formula; space group; case; method; largest single-site spin moment (m_max) [μB]
RaRhF6; R-3m; (11-20) face, 11.4 Å film; HSE06; 0.689